compound, symmetry, functional, result
Pt₅YGe₂, "Immm, No. 71", r2SCAN meta-GGA, field gradient Vzz (Y) 6.38 ×10²¹ V/m²; field gradient's asymmetry (Y) 0.03; field gradient Vzz (Ge) 9.64 ×10²¹ V/m²; field gradient's asymmetry (Ge) 0.38; quadrupole coupling size (Ge) 45.7 MHz; highest NQR line (Ge) 7.52 MHz
Au₆SrGe₂, "P4/mmm, No. 123", r2SCAN meta-GGA, states at Fermi level with spin-orbit coupling 0.28 per eV per atom
LaSiF₇, "P2₁/m, No. 11", r2SCAN meta-GGA, electron mass (along b) 19 m_e
AuPd₅Nb₆, "Immm, No. 71", r2SCAN meta-GGA, plasma frequency 5.87 eV; rms Fermi velocity 6.00 ×10⁵ m/s; resistivity times mean free path 9.11 ×10⁻¹⁶ Ω m²; lowest plasma frequency 5.82 eV; highest plasma frequency 5.97 eV; resistivity times mean free path along best axis 8.66 ×10⁻¹⁶ Ω m²
Sc3HfRh4, R-3m, r2SCAN meta-GGA, interband ε2 (3 eV) 6.8; interband ε2 (5 eV) 14
AlNiHf, "P6̄2m, No. 189", r2SCAN meta-GGA, mean interband ε2 from 800 to 2500 nm 28
FeCrLaP₂, "I4̄m2, No. 119", r2SCAN meta-GGA, colour CIELAB (L*) 76; colour CIELAB (a*) -1; colour CIELAB (b*) 8; colour CIELAB (C*) 8
PrOs2, P63/mmc, r2SCAN meta-GGA, interband ε2 (3 eV) 21; interband ε2 (5 eV) 9.9
Ta2Ni3Se8, Pbam, r2SCAN meta-GGA, gap slope with pressure -60.9 meV/GPa; calculated gap slope with log volume 1.68 eV; calculated least direct gap slope with log volume 0.60 eV; hydrostatic bulk modulus 27.7 GPa
PtNi₃, "P4/mmm, No. 123", r2SCAN meta-GGA, mean Bader basin volume (Ni) 10.6 Å³; mean Bader basin volume (Pt) 15.7 Å³
NiCa₂B₁₀, "Pbam, No. 55", r2SCAN meta-GGA, quadrupole coupling size (Ni) 28.3 MHz; highest NQR line (Ni) 14.3 MHz
Cs₅GeP₃, "Pnma, No. 62", r²SCAN+rVV10, nearest neighbours (Ge–P) 2.26 Å; nearest neighbours (Cs–P) 3.47 Å; nearest neighbours (Cs–Cs) 3.67 Å